First-principles data

CsPbBr2Cl in Cmc21 | PBEsol | energy of formation: -1.46 eV per atom
PtAuSrSi₂ in I4̄m2 | r2SCAN+SOC | energy of formation: -0.69 eV per atom
Ta5NbCN2 in P3m1 | r2SCAN | energy of formation: -0.86 eV per atom
AgPF₄ in P4/mmm | r2SCAN | energy of formation: -1.38 eV per atom
PtSr₂Ge in Amm2 | r2SCAN | energy of formation: -0.82 eV per atom
BaPO₃ in C2/m | MACE-MPA-0 (machine-learned potential) | energy of formation: -2.12 eV per atom
Ga3Al2N4Sb in R3m | PBEsol | energy of formation: -0.71 eV per atom
Sc2ZrN3 in P-3m1 | r2SCAN+SOC | energy of formation: -2.15 eV per atom
Fe₂YSiP in I4mm | MACE-MPA-0 (machine-learned potential) | energy of formation: -0.86 eV per atom
CdHg4S2Se3 in Imm2 | r2SCAN+SOC (remark: doubtful: it includes the strain energy of another functional's geometry) | energy of formation: -0.36 eV per atom
Ag3InGa2O6 in C2/m | LDA | energy of formation: -1.46 eV per atom
ZrYSb in P4/nmm | r2SCAN | energy of formation: -0.97 eV per atom
ScAlWO6 in P-31c | PBEsol | energy of formation: -2.82 eV per atom
AlGa₂AgGd in I4̄m2 | PET-OMat-S (machine-learned potential) | energy of formation: -0.45 eV per atom
B₃AlP₂Sb₂ in P3m1 | r2SCAN+SOC | energy of formation: 0.04 eV per atom
Au₄AgSr₂Sb₃ in P4̄m2 | r2SCAN | energy of formation: -0.57 eV per atom